{"compound": "barium silicofluoride", "space_group": "No. 166", "method": "QSGW with the vertex", "band gap by QSGW with the vertex [eV]": 14.34, "least direct gap by QSGW with the vertex [eV]": 14.34}
{"compound": "cotunnite-type calcium dihydride", "space_group": "No. 62", "method": "QSGW with the vertex", "band gap by QSGW with the vertex [eV]": 5.42, "least direct gap by QSGW with the vertex [eV]": 6.29}